Calculated properties

PET-OMat-S (machine-learned potential) predicts that half-Heusler VCoGe has a volume of 14 A^3/atom.
PET-OMat-S (machine-learned potential) predicts that Ru3CoCu6Al2 (Cm) has a formation energy from the elements of 0.0 eV per atom.
MS0 predicts that Pd3NiCu2 (P4/mmm) has an electronic density of states near the Fermi level (within about 0.2 eV) of 0.502 states/eV per atom, a spin polarization around the Fermi energy of -54.79 % and a largest on-site spin moment of 1.192 μ_B.
r2SCAN predicts that W5Mo3 (P4/mmm) has a bulk modulus K of 303 GPa.
r2SCAN gives NpAl3 (Pm-3m, No. 221) a calculated energy gap of 0.0 eV.
r²SCAN+D3(BJ)-ATM predicts that Cu2InGaO4 (R-3m, No. 166) (remark: doubtful) has a hole effective mass mh* harmonically averaged over directions of 2.966 m₀.
PET-OMat-S (machine-learned potential) gives SbB3N4 (Cm, No. 8) a bulk modulus K of 141 GPa.
optB86b-vdW gives PdNiCuSn (Pmmm) (+1.2% shear strain between [001] and [010]) an electronic density of states near the Fermi level (within about 0.2 eV) of 0.440 states/eV per atom, a ⟨vF⟩ of 5.815 10⁵ m/s, an E(ε) − E(0) of 0.311 meV atom⁻¹ and a σ_shear of 0.610 GPa.
GFN1-xTB (tight binding) predicts that Ga2AlAs3 (I-4m2, No. 119) (-1.2% biaxial strain in the (001) plane) has a volume of 23 A^3/atom.
LAK predicts that Cs2PdSe2 (Immm) has a hole effective mass mh* harmonically averaged over directions of 1.264 m₀.
vdW-DF-C09 gives Sr2IrPt3Al4 (P-4m2, No. 115) a formation energy from the elements of -0.9 eV per atom.
SOGGA predicts that HgInPSe (R3m) has a G_VRH of 22.16 GPa, a polycrystalline Young's modulus (Hill) of 59.28 GPa, a C11 of 93.07 GPa, a C12 of 42.02 GPa, a C13 of 41.62 GPa and a C33 of 111.2 GPa.